Calculated properties

zinc-blende aluminium arsenide (F4̄3m), Cr dopant on an Al site (CrAl), q = -1, 4 unpaired spins / DFT (PBEsol) (remark: from a small supercell, whose images affect the defect strongly) / d_Cr–As (4 nearest As): 2.45 Å